First-principles data

HSE06 on r²SCAN geometries predicts that a struck O lattice atom in SiO₂ (α-quartz structure, bonded to 2 Si, 180-atom cell at 0 K, kicked along [-0.02 0.02 0.01 -1], 43° from pointing at a bonded neighbour, on a line that passes 1.1 Å from the Si atom 1.2 Å ahead, one trajectory after a recoil of 22.6 eV) (remark: not checked against measurements) has a stored energy of the relaxed damage of 9.70 eV.
r2SCAN meta-GGA gives a struck O lattice atom in Si₂N₂O (sinoite structure, axes c < b < a, bonded to 2 Si, 200-atom cell at 0 K, kicked along [0.31 -1 -0.4], 80° from pointing at a bonded neighbour, on a line that passes 0.8 Å from the N atom 4.1 Å ahead, one trajectory after a recoil of 13.1 eV) (remark: not checked against measurements) a stored energy of the relaxed damage of 7.38 eV.